DFT results

compound & symmetry & case & theory & remark & result \\
\hline
Langmuir–Hinshelwood reaction of Ta(NH₂)Cl* with H* yielding Ta(NH₂)* and HCl* on N-terminated epsilon-TaN(101̄1) & - & - & harmonic transition-state theory on optB88-vdW//rev-vdW-DF2 & the same calculation in rev-vdW-DF2 missed its lab check on barriers; freeing the products takes more than this barrier; only an estimate, as no saddle converged; a reactant or product has no intact minimum & log10 of the forward rate constant in s⁻¹ (200 °C, per site at unit coverages) -18.4; log10 of the forward rate constant in s⁻¹ (300 °C, per site at unit coverages) -12.8; log10 of the forward rate constant in s⁻¹ (400 °C, per site at unit coverages) -8.9 \\
atomic H adsorbed on amorphous SiO2 with 2.1 OSiMe3 and 2.1 OH per nm² & - & coverage 0.69 per nm² & HSE06-D3//r2SCAN+rVV10 & not checked against measurements; one small patch, and a learned potential made the glass; the surface is metastable, as it has a lower form; at best metastable, as a reacted form is lower in r2SCAN+rVV10 & adsorption energy (negative if bound) -0.04 eV; adsorption energy (against half a free H2 molecule) 2.22 eV \\
Si & Fd3̄m & (111) ISF, 3% tensile strain normal to the plane, including the work done against the constant normal stress & LDA on r2SCAN geometries & not checked against measurements & fault energy 18.8 mJ/m² \\
zinc-blende BP & - & Fe on the B site (Fe_B) & DD-RSH-CAM & less sure for a partly filled d or f shell; this method missed its lab check & transition level above valence band (+1/0) 0.69 eV; transition level below conduction band (+1/0) 1.26 eV; transition level above valence band (0/-1) 1.39 eV; transition level below conduction band (0/-1) 0.57 eV \\
gaseous SnCl3(OH) & - & name: trichloro(hydroxo)tin & binary-encounter-Bethe (BEB) theory on Hartree-Fock orbitals with an ωB97M-V threshold & not checked against measurements & total electron-impact ionization cross section at 200 eV 10.2 Å²; total electron-impact ionization cross section at 500 eV 5.93 Å²; total electron-impact ionization cross section at 1000 eV 3.58 Å² \\
amorphous InGaO_x (In/Ga = 3/1) & - & In atom (bonded to 6 O at 2.10 to 2.30 Å), quenched structure 2, no defects & HSE06 on r2SCAN geometries & such values missed their lab check, which had only other elements; a learned potential made the glass & quadrupole coupling C_Q of ¹¹⁵In -176 MHz \\
W & Im3̄m & W-site Cr at the energy barrier top for 1/2[11̄1] shear on (110) & RPBE on r2SCAN geometries & not checked against measurements; the guest's magnetic state differs between sites; this method finds another magnetic state & segregation energy (on the site nearest the fault plane, negative if bound) -0.113 eV \\
Nd-doped polar orthorhombic HfO₂ (Pca2₁) with Nd on 6.25% of cation sites and charge-compensating vacancies on 1.56% of O sites & - & (001) film, in-plane biaxial strain -2%, a single quasi-random Hf₃₀Nd₂O₆₃ configuration & r2SCAN+rVV10 & - & mean Bader charge of Nd 2.19 e; mean Bader charge of Hf 2.72 e; mean Bader charge of O -1.36 e \\
rock-salt MgO & - & H on the O site (H_O), 1E20 defects/cc, defect charge +1, free-carrier scattering off & HSE06 (partly with r2SCAN force constants) + T-matrix and Boltzmann transport & the same calculation in r2SCAN missed its lab check on dopants that give free carriers; the defect's scattering is probably a little low & mean phonon-defect scattering rate (2 THz) 0.38 ns⁻¹; mean phonon-defect scattering rate (3 THz) 1.9 ns⁻¹; mean phonon-defect scattering rate (4 THz) 5.2 ns⁻¹; mean phonon-defect scattering rate (6 THz) 18 ns⁻¹; mean phonon-defect scattering rate (8 THz) 55 ns⁻¹; mean phonon-defect scattering rate (12 THz) 97 ns⁻¹ \\
the gas-phase ligand exchange In(CH3)3 + SiH2I2 → In(CH3)2I + SiH2ICH3 & - & - & CCSD(T)//ωB97X-D3(BJ) & not checked against measurements & reaction enthalpy at 298 K -113.2 kJ/mol \\
elementary step *TiNF → *TiN + *F over N/Ti-terminated TiN(100) & - & - & harmonic transition-state theory on r2SCAN+rVV10//rev-vdW-DF2 & the same calculation in rev-vdW-DF2 missed its lab check on barriers & log10 of the forward rate constant in s⁻¹ (200 °C) -7.2; log10 of the forward rate constant in s⁻¹ (300 °C) -3.7; log10 of the forward rate constant in s⁻¹ (400 °C) -1.3; log10 of the backward rate constant in s⁻¹ (300 °C, per site at unit coverages) 5.6 \\
monoclinic Ga₂O₃ & - & complex formed by an O self-interstitial and an O self-interstitial (Oᵢ–Oᵢ), charge +1, spin 1/2, about C1 symmetry, nucleus: O with 1 O at 1.31 Å and 2 Ga at 2.03 to 2.08 Å, 1.31 Å from the atom with the most spin & PBEsol on HSE06 geometries & this charge is never the stable one & isotropic ¹⁷O hyperfine coupling a -20.4 MHz; axial ¹⁷O hyperfine coupling b (A∥ = a + 2b) -62.3 MHz; quadrupole coupling eQVzz/h of ¹⁷O -12.6 MHz; net spin on the atom (in its Voronoi cell) 0.353 electrons \\
reaction InFI₂(g) + e⁻ → InI₂⁺(g) + F⁻(g) + e⁻ & - & - & ωB97M-V//ωB97X-D3(BJ) & not checked against measurements & thermochemical threshold energy at 0 K 8.52 eV \\
(Al, F) co-doped rutile TiO₂ with 1 Al replacing Ti and 1 F replacing O in 8 formula units & - & lowest-energy configuration found, (110) film coherently strained to SnO₂, space group P1 & r2SCAN+rVV10 & not checked against measurements & effective coordination number of Ti 4.5; largest displacement of Ti from its ideal site 0.36 Å; largest displacement of O from its ideal site 0.18 Å; largest displacement of F from its ideal site 0.26 Å \\
elementary step CHOH* → COH* + H* on the Si-terminated (011) surface of IrSi (axes b < a < c) & - & - & rev-vdW-DF2 & - & C-H distance in the transition state (breaking bond) 1.55 Å; magnitude of the transition state's imaginary frequency (rigid slab) 760 cm-1; net Bader charge on the adsorbate in the transition state -0.06 e; zero-point correction to the forward barrier -0.15 eV \\
gas-phase reaction [La(NHMe)3]2 → 2 La(NHMe)3 & - & - & a collision-limit estimate on r2SCAN-D4//PBE0-D3(BJ) & not checked against measurements & log10 of an upper bound on the high-pressure rate constant in s⁻¹ (200 °C) -2.6; log10 of an upper bound on the high-pressure rate constant in s⁻¹ (300 °C) 1.1; log10 of an upper bound on the high-pressure rate constant in s⁻¹ (400 °C) 3.6 \\